{"compound": "W4Cu2Ga7Al2Ge", "space_group": "P-42m", "method": "r2SCAN", "ρ_calc [g cm⁻³]": 10.60, "ΔE vs. competing phases [meV per atom]": 97, "crystal binding energy relative to isolated atoms [eV per atom]": 4.43, "N(EF) [per eV per atom]": 0.17}